Ba8Sr23LuO32 (No. 123) by DFT (r2SCAN) -> density 5.44 g/cm3, E_hull (compound itself excluded from the hull) 63 meV per atom, atomization energy per atom 5.26 eV per atom, density of states at the Fermi level 0.09 per eV per atom